Calculations on the indium gallium telluride InGaTe [P3m1] with r2SCAN+rVV10 yield a NN Ga–Te separation of 2.90 Å and a NN In–Ga separation of 2.96 Å.
With HSE06 hybrid DFT, we obtain for the rubidium indium hydride RbInH4 [I4_1/a] a computed smallest valence-to-conduction band separation at the same k-point of 5.47 eV and a computed fundamental gap including spin–orbit effects of 5.14 eV.
Calculations on Co3V(PO4)4 [Pm] with r2SCAN+U yield a pressure coefficient of the band gap dE_g/dP of 4.1 meV/GPa, a computed bandgap volume deformation potential α_V of -0.27 eV, a computed rate of change of the minimum vertical gap with the natural logarithm of volume of 0.52 eV, a logarithmic derivative of the magnetic moment with respect to volume of 0.04 and a bulk modulus of 65.9 GPa.
With r2SCAN+rVV10 shifted to the HSE06 gap, we obtain for ZnIn2Te2S2 [P1] a refractive index at 589 nm in a direction 32° from the a axis of 2.99, an index of refraction at 589 nm along a principal axis tilted 55° from b of 3.00 and an index of refraction at 589 nm for light polarized 32° from the c-axis of 3.20.
Calculations on C14H13BN6ORuS [P-1] with r2SCAN+rVV10 shifted to the HSE06 gap yield a long-wavelength refractive index of 1.84, an electronic dielectric constant of 3.39, a RI at 589 nm of 1.89, an optical anisotropy Δn in the long-wavelength limit of 0.224, a refractive-index anisotropy at 589 nm of 0.249 and an Abbe no. of 20.
Calculations on Sr5Ga2Bi6 intermetallic [Pbam] with r2SCAN+rVV10 yield a mean Bader effective charge Q_B of Sr of 1.38 e, a mean Bader effective charge Q_B of Ga of 0.08 e and a mean Bader effective charge Q_B of Bi of -1.18 e.
Calculations on Ru2GaSn [Fm-3m] with r2SCAN meta-GGA yield a Ru 4d orbital occupancy per atom of 7.6, a Ru 4d-band center vs. E_F (occupied states) of -2.06 eV, a Ga 4s orbital occupancy per atom of 1.0, a Ga 4s-band center vs. E_F (occupied states) of -7.38 eV, a Ga 4p orbital occupancy per atom of 2.0 and a Ga 4p-band center vs. E_F (occupied states) of -4.09 eV.
Calculations on alpha-LiPrW2O8 with r2SCAN meta-GGA yield an elastic constant C11 of 145 GPa, an elastic constant C12 of 66.1 GPa, an elastic constant C13 of 60.6 GPa, an elastic constant C22 of 167 GPa, an elastic constant C23 of 41.9 GPa and an elastic constant C33 of 128 GPa.
Calculations on the cadmium gold gallium telluride Cd2AuGaTe4 [I-42m] with r2SCAN+rVV10 yield a computed direct gap E_g,dir with spin-orbit coupling included of 0.25 eV.
Calculations on C14H32CaN10O16 [P-1] with r2SCAN+rVV10 yield a NN Ca–O separation of 2.27 Å.
Calculations on K2W2O7 [P21/c] with r2SCAN meta-GGA yield a cohesion energy calculated with SO coupling of 5.73 eV per atom.
With r2SCAN meta-GGA, we obtain for ZrTaIr6 intermetallic [P4/mmm] an optical dielectric constant (real part, 633 nm) of 13 and an optical dielectric constant (imaginary part, 633 nm) of 19.